| Compound | Case | Theory | Remark | log₁₀ of the equilibrium fractional surface coverage of the undissociated molecule at 250 °C, reactions excluded |
|---|---|---|---|---|
| amorphous SiO$_2$ with 4.1 OH/nm² | SiH3Cl adsorbed, cell footprint 1.45 nm², gas pressure set to 10 Pa | transition-state theory on rev-vdW-DF2//r²SCAN+rVV10 | not checked against measurements; one patch of a glass that a learned potential made; the slab has a lower form | -6.8 |